Simulation summary

Within DFT (LDA), Fe4N [Pm-3m] (remark: doubtful: it includes the strain energy of another functional's geometry) is found to have a relative energy vs. the P-43m polymorph of -307.0 meV per atom.
cubic Ni₄N was studied in SCAN (remark: doubtful: it includes the strain energy of another functional's geometry), where its relative energy vs. the P-43m polymorph equals -115.0 meV per atom.